Formula & Space group & Method & Remark & Result \\
\hline
TaNb3V4Al4 & Pmm2 & BEEF-vdW & - & calculated Eg 0.0 eV \\
orthorhombic Sr₂PdPtPb₆ & Amm2, orthorhombic & PET-OMAD-S (machine-learned potential) & - & enthalpy of formation -0.4 eV per atom \\
orthorhombic BaCu₂VS₄ & I222, orthorhombic & PET-OMat-S (machine-learned potential) & - & enthalpy of formation -0.9 eV per atom \\
K3Cu3P2 & R-3m & DFT-PBEsol & - & enthalpy of formation -0.3 eV per atom \\
monoclinic ordered Hf₀.₅Ti₀.₅O₃ & Pm, monoclinic & HSE06+D3(BJ) & - & enthalpy of formation -2.3 eV per atom \\
Nb4Rh4Sn3Sb & P-43m & PET-OMat-S (machine-learned potential) & without LO-TO splitting & highest optical phonon frequency at Γ 225 cm-1 \\
trigonal CdAgCl₃ & P-31m, trigonal & DFT-PBEsol & doubtful & hole eff. mass (directional harmonic avg.) 1.300 m_e \\
monoclinic BaSiTe₃ & C2/m, monoclinic & DFT-PBEsol & without LO-TO splitting & highest optical phonon frequency at Γ 381 cm-1 \\
monoclinic CsRb₂InBr₄ & P2/m, monoclinic & r2SCAN+rVV10 & doubtful: it includes the strain energy of another functional's geometry & enthalpy of formation -1.8 eV per atom \\
monoclinic FeRu₂Co₃Ga₆ & C2/m, monoclinic & SevenNet-l3i5 (machine-learned potential) & - & volume per atom 13 Å³ per atom \\
Ca3Al & P-6m2 & BEEF-vdW & - & C13 9.70 GPa; C33 53.60 GPa; C44 7.08 GPa; polycrystalline Poisson's ratio ν (Hill average) 0.369 \\
K2SiF2Cl4 & C2/m & DFT-PBEsol & - & static dielectric constant 7 \\